monoclinic Ba3Pd4Al7 (space group C2/m) by r²SCAN => ε_1 at 633 nm -5.2, imaginary dielectric function ε_2(633 nm) 10